DFT results

Compound & Case & Functional & Remark & Result \\
\hline
BaZrO3 perovskite & (001) film at +2% biaxial strain, space group Fmmm, pseudocubic axes a ≤ b, single domain at 0 K and fixed strain & r2SCAN+rVV10 with PBEsol's Born charges and ε∞ & not checked against measurements & mean static permittivity 80.6; static permittivity normal to the film 39.2; static permittivity along a 94.8; static permittivity along b 108; static permittivity along c 39.2 \\
Sn-substituted Hf0.5Zr0.5O2 (monoclinic, P21/c) with a Sn cation fraction of 37.5% & stress-free, one quasi-random Sn12Hf10Zr10O64 cell & PBEsol & the monoclinic phase is strongly distorted & mean static permittivity (at fixed strain) 20.8; lowest principal static permittivity (at fixed strain) 15.3; middle principal static permittivity (at fixed strain) 20.3; highest principal static permittivity (at fixed strain) 26.6 \\